Calculated properties

Crystal	Symmetry	Case	Functional	Remark	Result	experiment
hexagonal AlZr5Sb3	P6_3/mcm, No. 193	(10-10) slab, top layer Sb, then Zr	r2SCAN meta-GGA	-	change in distance of the outermost Sb atoms from the slab midplane on relaxation 0.08 Å	-
zinc-blende SiGe	F-43m, No. 216	F–vacancy defect pair (F_i–V_Si), an ordered alloy	HSE06 hybrid DFT	v_Si–F_i(+1) can rearrange into a lower defect; v_Si–F_i(0) can rearrange into a lower defect	(1+/0) level relative to the valence band maximum 0.31 eV; (1+/0) level's depth below the conduction band minimum 0.78 eV	-
Y4Ga2O9	P21/c	Cl on O's site, site 4e at 0.19 0.01 0.61	HSE06 hybrid DFT	-	(1+/1-) level relative to the valence band maximum 4.34 eV; (1+/1-) level's depth below the conduction band minimum 1.00 eV	-
hawleyite (cadmium sulphide)	-	substitutional P on the S site (P_S)	r2SCAN with HSE06 band edges	-	unpaired-electron count n_unp at a net charge of +2 1; unpaired-electron count n_unp at a net charge of +1 0.00; unpaired-electron count n_unp at a net charge of 0 1; unpaired-electron count n_unp at a net charge of -1 0.00	-
tetragonal Fe2YbSi2	I4/mmm, No. 139	neutral vacancy on the Fe sublattice (V_Fe), Fe-rich	r2SCAN meta-GGA	-	ΔEf 1.80 eV	-
orthorhombic Ga2InN3	Cmc2_1, No. 36	(100) slab, top layer N, then Ga	r2SCAN meta-GGA	-	change in distance of the outermost N atoms from the slab midplane on relaxation -0.02 Å	-
Co3InSnS2	R-3m	O on S's site	r2SCAN with HSE06 band edges	-	ZPL energy for electron capture by the +1 charge state 0.43 eV; Franck–Condon shift for electron capture at charge +1 0.19 eV; mean phonon energy of the q → q − 1 electron-capture transition with q = +1 26 meV; HR factor S, lower limit (e⁻ capture, charge state +1) 7.5; classical barrier for nonradiative electron capture in the +1 charge state 0.07 eV	-
monoclinic CaMgAsO4F	C2/c, No. 15	substitutional S on the F site (S_F)	HSE06 hybrid DFT	further charges may be stable	(3+/1+) level relative to the valence band maximum 2.36 eV; (3+/1+) level's depth below the conduction band minimum 3.96 eV; (1+/0) level relative to the valence band maximum 3.18 eV; (1+/0) level's depth below the conduction band minimum 3.13 eV; (0/1-) level relative to the valence band maximum 3.97 eV; (0/1-) level's depth below the conduction band minimum 2.35 eV	-
tetragonal InMg2CuS4	I-42m, No. 121	substitutional N on the S site (N_S), in the growth that favours it most	r2SCAN with HSE06 band edges	further charges may be stable	formation energy ΔEf with the Fermi level at the center of the bandgap 2.54 eV	-
BaMgTe2	Pnma	N on Te's site, site 4c at 0.13 0.25 0.75, in the growth that favours it most	r2SCAN+rVV10 with HSE06 band edges	-	formation energy ΔEf with the Fermi level at the center of the bandgap 2.23 eV	-
rhombohedral Ti2CuS4	-	(01-12) slab, top layer S, then S and Cu	r2SCAN meta-GGA	-	atom-projected moment m of the Ti atoms closest to the surface 0.24 μ_B	-
monoclinic C20H4F10O6	P2_1/c, No. 14	vacancy on the F sublattice (V_F), site 4e at 0.1 0.03 0.67, in the growth that favours it most	r2SCAN+rVV10 with HSE06 band edges	-	formation energy ΔEf with the Fermi level at the center of the bandgap 0.46 eV	-
Mn3Pd5	Cmmm	(221) surface, ending in Mn3Pd5 over Mn3Pd5	r2SCAN meta-GGA	-	γ_surf 1.56 J/m2	-
monoclinic Pd2BaSe4	P2_1/m, No. 11	(201) slab, top layer Se (out of BaPdSe), then 3 Se, BaPd (out of BaPdSe) and 2 Pd	r2SCAN+rVV10	-	occupied surface-state level above the bulk VBM 0.37 eV; tensile surface stress τ averaged over in-plane directions 0.2 N/m	-
Li3Al2	R-3m	(10-11) surface, ending in Li over Al	r2SCAN meta-GGA	-	tensile surface stress τ averaged over in-plane directions 1.1 N/m	-
rhombohedral Y2CS	R-3m, No. 166	(10-14) slab, top layer Y, then CS, from the bulk band edges	HSE06 hybrid DFT	-	CBM depth below vacuum 3.43 eV	-
Ni0.238Co0.762Si2	Fm-3m, No. 225	random substitutional alloy	r2SCAN meta-GGA	-	avg. NN spacing (Ni–Si) 2.33 Å; avg. NN spacing (Co–Si) 2.30 Å	-
wurtzite aluminum antimonide	-	Sb self-interstitial (Sb_i)	r2SCAN+rVV10 with HSE06 band edges	-	(1+/0) level relative to the valence band maximum 0.33 eV; (1+/0) level's depth below the conduction band minimum 1.31 eV; (0/1-) level relative to the valence band maximum 0.85 eV; (0/1-) level's depth below the conduction band minimum 0.79 eV	-
diamond-cubic carbon	-	Ti_i migration, neutral	RPA+ on r2SCAN's orbitals	-	barrier to long-range migration in 3D 1.56 eV	-
27R-silicon carbide	-	substitutional B on the C site (B_C), site 3a at 0 0 0.03	r2SCAN with HSE06 band edges	-	(1+/0) level relative to the valence band maximum 0.38 eV; (1+/0) level's depth below the conduction band minimum 2.54 eV; (0/1-) level relative to the valence band maximum 1.04 eV; (0/1-) level's depth below the conduction band minimum 1.88 eV	SiC (4H, P63mc): defect level above the valence band 0.65 eV (for B, acceptor, deep level), defect level above the valence band 330 meV (for B, acceptor, average)
B2AsP	P-4m2	Be on B's site	r2SCAN with HSE06 band edges	-	(0/1-) level relative to the valence band maximum 0.06 eV; (0/1-) level's depth below the conduction band minimum 1.75 eV	-
monoclinic CrBa2O5	C2/m, No. 12	(100) slab, top layer O, then Cr, from the bulk band edges	r2SCAN meta-GGA	-	IP 5.76 eV	-
orthorhombic yttrium oxyfluoride (YOF)	Pnma, No. 62	vacancy on the Y sublattice (V_Y), in the growth that favours it most	r2SCAN with HSE06 band edges	further charges may be stable	formation energy ΔEf with the Fermi level at the center of the bandgap 1.71 eV	-
tetragonal tungsten(VI) oxide (WO3)	P-42_1m, No. 113	(100) slab, top layer a half layer of O, then a half layer of O and W, from the bulk band edges	HSE06 hybrid DFT	-	IP 8.60 eV	-
La2SbN	P4/nmm	(001) surface, ending in La over Sb	r2SCAN+rVV10	-	change in distance of the outermost La atoms from the slab midplane on relaxation -0.05 Å	-
MgTi2(PO4)3	R-3c	(11-26) surface, ending in O (out of 4 O) over 2 O, O (out of P2O), 2 Ti, PO3, half a plane of Mg, 2 P (out of P2O), 3 O (out of 4 O) and O	r2SCAN meta-GGA	-	average surface energy 0.79 J/m2; directionally averaged mean tensile surface stress f 0.7 N/m	-
monoclinic potassium selenate tellurate (K2(H6TeO6)(SeO4))	C2/c, No. 15	(111) slab, top layer KH2, then K	r2SCAN meta-GGA	-	change in distance of the outermost K atoms from the slab midplane on relaxation -0.52 Å	-
wurtzite aluminum nitride	P6_3mc, No. 186	substitutional Na on the Al site (Na_Al)	DD-RSH-CAM	-	luminescence band width at 300 K for capture of an electron by the defect with charge -1 0.65 eV	-
Cu2ZnGe0.125Sn0.875S4	I-42m, No. 121	random substitutional alloy	HSE06 hybrid DFT	-	band gap to the lowest conduction band at (0.5, 0.5, 0) on the Brillouin zone boundary 1.60 eV	-
tetragonal erbium orthophosphate (ErPO4)	I4_1/amd, No. 141	vacancy on the O sublattice (V_O), in the growth that favours it most	r2SCAN with HSE06 band edges	further charges may be stable	formation energy at the VBM for charge state +2 -4.29 eV; formation energy at the VBM for charge state +1 -1.32 eV; formation energy at the VBM for charge state 0 1.28 eV; formation energy at the VBM for charge state -1 8.37 eV; formation energy at the VBM for charge state -2 14.96 eV	-
cubic hafnium oxysulfide (HfOS)	P2_13, No. 198	vacancy on the Hf sublattice (V_Hf)	r2SCAN with HSE06 band edges	further charges may be stable	luminescence band width at 300 K for capture of an electron by the defect with charge -3 0.46 eV	-
tetragonal Ga3CuAs2Te2	P-4m2, No. 115	substitutional Mg on the Ga site (Mg_Ga), site 2f at 0.5 0.5 0.27, in the growth that favours it most	r2SCAN+rVV10 with HSE06 band edges	-	formation energy at the VBM for charge state 0 0.80 eV; formation energy at the VBM for charge state -1 0.83 eV	-